TiV₂, thin film exposing the (110) face, around 9 Å in thickness
functional: PBEsol
unit-cell edge length a: 4.296 angstrom
b: 9.219 angstrom
avg. NN distance rNN: 2.434 angstrom
thickness d from the bottommost to the topmost atom: 6.350 angstrom

CrNi5 (space group P-62m), Al substituting for Ni (next to 3 Cr and 9 Ni), 1 in 30
functional: SevenNet-l3i5 (machine-learned potential)
energy of substitution: -0.81 eV

rock-salt ScSe, Mo at the Sc position (Mo_Sc), 1 in every 16 substituted
functional: LDA
mean density of states in a window of roughly ±0.4 eV centred on EF: 0.639 states/eV per atom

Mg₃IrCu (100) (space group #63), film thickness 6.7 Å
functional: HSE06
remark: doubtful: the cell's symmetry or starting geometry may have kept it from a lower structure
vacuum work function: 3.97 eV

HfTiSe₃Te (space group #11), neutral Cu interstitial (Cuᵢ), 24-site supercell
functional: HISS
mean density of states in a window of roughly ±0.4 eV centred on EF: 0.286 states/eV per atom

CsCOF₃ (space group #14), neutral vacant F site (Va_F) (2-fold site), 24-site supercell
functional: BLYP
total spin moment ms of the cell: 1.001 μB
largest single-site spin moment (m_max): 0.317 μB

Zr₄AsN₂S (space group #187)
functional: PET-OMat-S (machine-learned potential)
E_form: -1.54 eV per atom

LuWO4Cl (space group P-1), neutral Lu interstitial, 28-atom cell, from the pure elements
functional: PBEsol
ΔEf: -1.08 eV

Pt2NiCu5 (space group P-4m2)
functional: HSE06
E_form: -0.12 eV per atom

VGa₃ (space group #139)
functional: PBEsol
mean density of states in a window of roughly ±0.2 eV centred on EF: 0.247 states/eV per atom
⟨vF⟩: 2.257 10⁵ m/s
polycrystalline shear modulus in the Voigt-Reuss-Hill approximation: 90.14 GPa
modulus of elasticity (Hill average): 219.7 GPa
C11: 244.7 GPa
C12: 102.3 GPa

LaNiRhSn2 (space group P4/nmm), (100) surface, 8.8 Å film
functional: HSE06
mean density of states in a window of roughly ±0.2 eV centred on EF: 0.488 states/eV per atom

SnTe₂ (space group #186), Al at the Sn position (Al_Sn), 1 in every 8 substituted
functional: r2SCAN+D3(BJ)
unit-cell edge length a: 4.138 angstrom
c: 12.53 angstrom
average nearest-neighbor distance at the 6-coordinate dopant site: 2.829 angstrom
relative change in mean atomic volume: -2.477 %

Mg₂Cr₂O₇, thin film exposing the (110) face, ca. 15 Å thick, in the ordered crystal's own setting
functional: HISS
largest single-site spin moment (m_max): 1.587 μB

Ca₄BiTe₂I (100) (space group #139), film thickness 9.5 Å
functional: r2SCAN
surface energy: 0.35 J/m^2

Cd4HgS5 (space group Imm2), (100) surface, 8.3 Å film
functional: HSE06
calculated min. direct gap: 2.389 eV

Ca₃PdGa₃Ge₂ (space group #157), Sn at the Ge position (Sn_Ge), 1 in every 6 substituted
functional: r2SCAN
mean density of states in a window of roughly ±0.4 eV centred on EF: 0.330 states/eV per atom